Simulation summary

L10 RhTi by DFT-PBEsol => c13 178.6 GPa, c33 281.8 GPa, c44 54.12 GPa, Hill-averaged Poisson ratio 0.378, longitudinal sound speed in the polycrystalline material 5.726 km s⁻¹, shear sound speed (polycrystalline) 2.537 km s⁻¹
AlMgScTe4 (No. 82) by DFT-r2SCAN => c13 18.95 GPa, c33 33.17 GPa, c44 13.60 GPa, Hill-averaged Poisson ratio 0.306, longitudinal sound speed in the polycrystalline material 3.116 km s⁻¹, shear sound speed (polycrystalline) 1.648 km s⁻¹
CsScTe2 (No. 194), on the lattice of RbScTe2 by DFT-PBEsol => c13 31.39 GPa, c33 76.19 GPa, c44 29.41 GPa, Hill-averaged Poisson ratio 0.284, longitudinal sound speed in the polycrystalline material 3.528 km s⁻¹, shear sound speed (polycrystalline) 1.939 km s⁻¹
CsK3S2 (No. 115) by DFT-r2SCAN => c13 11.78 GPa, c33 31.71 GPa, c44 4.41 GPa, Hill-averaged Poisson ratio 0.340, longitudinal sound speed in the polycrystalline material 3.413 km s⁻¹, shear sound speed (polycrystalline) 1.681 km s⁻¹
Ag3S3TeV (No. 160) by DFT-r2SCAN => c13 18.42 GPa, c33 23.49 GPa, c44 12.87 GPa, Hill-averaged Poisson ratio 0.319, longitudinal sound speed in the polycrystalline material 2.817 km s⁻¹, shear sound speed (polycrystalline) 1.454 km s⁻¹
Co2Mg3Mn (No. 123) by DFT-r2SCAN => c13 46.60 GPa, c33 89.03 GPa, c44 58.21 GPa, largest local spin magnetic moment μ_spin 4.281 μ_B, Hill-averaged Poisson ratio 0.253
C2Cr3Ga (No. 194) by DFT-r2SCAN => c13 95.57 GPa, c33 318.9 GPa, c44 106.2 GPa, largest local spin magnetic moment μ_spin 1.881 μ_B, Hill-averaged Poisson ratio 0.243, longitudinal sound speed in the polycrystalline material 7.176 km s⁻¹
Sc2Co4SnGe (P4/nmm) by DFT-PBEsol => c13 117.9 GPa, c33 270.6 GPa, c44 91.33 GPa, largest local spin magnetic moment μ_spin 0.703 μ_B, Hill-averaged Poisson ratio 0.288, longitudinal sound speed in the polycrystalline material 5.875 km s⁻¹
BaBi2Ca4P2Sr (No. 107) by DFT-PBEsol => c13 16.92 GPa, c33 32.49 GPa, c44 8.18 GPa, Hill-averaged Poisson ratio 0.284, longitudinal sound speed in the polycrystalline material 3.430 km s⁻¹, shear sound speed (polycrystalline) 1.884 km s⁻¹
AlCd2LiSe4 (No. 82) by DFT-r2SCAN => c13 37.47 GPa, c33 59.16 GPa, c44 23.66 GPa, Hill-averaged Poisson ratio 0.327, longitudinal sound speed in the polycrystalline material 3.867 km s⁻¹, shear sound speed (polycrystalline) 1.961 km s⁻¹
As2Ba5OTe (No. 123) by DFT-PBEsol => c13 18.32 GPa, c33 66.56 GPa, c44 15.25 GPa, Hill-averaged Poisson ratio 0.265, longitudinal sound speed in the polycrystalline material 3.547 km s⁻¹, shear sound speed (polycrystalline) 2.006 km s⁻¹
AuAlS2 (P42/m) by DFT (LDA) (remark: doubtful: it relaxed to a cell whose proportions differ from the given one's by over 8%) => c13 13.39 GPa, c33 88.53 GPa, c44 7.28 GPa, Hill-averaged Poisson ratio 0.320, longitudinal sound speed in the polycrystalline material 2.808 km s⁻¹, shear sound speed (polycrystalline) 1.445 km s⁻¹
IrPd2 (No. 139) by DFT-r2SCAN => c13 193.2 GPa, c33 306.1 GPa, c44 107.5 GPa, Hill-averaged Poisson ratio 0.332, longitudinal sound speed in the polycrystalline material 4.841 km s⁻¹, shear sound speed (polycrystalline) 2.426 km s⁻¹
strontium trisulfide (SrS3) (No. 113) by AM05 => c13 21.03 GPa, c33 78.91 GPa, c44 30.28 GPa, Hill-averaged Poisson ratio 0.226, longitudinal sound speed in the polycrystalline material 4.946 km s⁻¹, shear sound speed (polycrystalline) 2.942 km s⁻¹
NiRuW2 (No. 123) by DFT-r2SCAN => c13 220.8 GPa, c33 460.1 GPa, c44 174.6 GPa, Hill-averaged Poisson ratio 0.312
In4Ir2Mn (No. 166) by DFT-r2SCAN (remark: not the ground state) => c13 76.80 GPa, c33 220.8 GPa, c44 40.17 GPa, largest local spin magnetic moment μ_spin 4.018 μ_B, Hill-averaged Poisson ratio 0.373, longitudinal sound speed in the polycrystalline material 3.976 km s⁻¹
Co8Nb2TaTi (No. 156) by DFT-r2SCAN (remark: doubtful) => c13 140.5 GPa, c33 320.9 GPa, c44 52.03 GPa, largest local spin magnetic moment μ_spin 1.747 μ_B, Hill-averaged Poisson ratio 0.354, longitudinal sound speed in the polycrystalline material 5.424 km s⁻¹
Hg2Zn5S7 (I-4m2) by DFT-PBEsol => c13 62.58 GPa, c33 98.67 GPa, c44 36.67 GPa, Hill-averaged Poisson ratio 0.334, longitudinal sound speed in the polycrystalline material 4.487 km s⁻¹, shear sound speed (polycrystalline) 2.239 km s⁻¹
BeMg3S4 (I-42m), on the lattice of BeCd3S4 by DFT-PBEsol => c13 41.03 GPa, c33 70.91 GPa, c44 34.66 GPa, Hill-averaged Poisson ratio 0.288, longitudinal sound speed in the polycrystalline material 6.479 km s⁻¹, shear sound speed (polycrystalline) 3.533 km s⁻¹